HfRu2Si2 [I4/mmm]; TM; D(E) averaged from about 0.2 eV below to about 0.2 eV above E_F 0.359 states/eV per atom
hexagonal AlZnCu6 [#187]; HSE06; D(E) averaged from about 0.2 eV below to about 0.2 eV above E_F 0.246 states/eV per atom
rhombohedral RuSrBa2S6 [#148]; HSE06 (remark: not the ground state); D(E) averaged from about 0.2 eV below to about 0.2 eV above E_F 0.279 states/eV per atom; spin polarisation of the electronic states near the Fermi level -99.23 %; largest local spin magnetic moment μ_spin 1.856 Bohr magnetons
V2Sn [I4/mmm], -1% biaxial strain in the (100) plane; r²SCAN+SOC; D(E) averaged from about 0.2 eV below to about 0.2 eV above E_F 0.625 states/eV per atom; average Fermi velocity 3.347 10⁵ m/s; strain energy per atom 2.254 meV per atom; mean in-plane stress (negative in compression) -2.396 GPa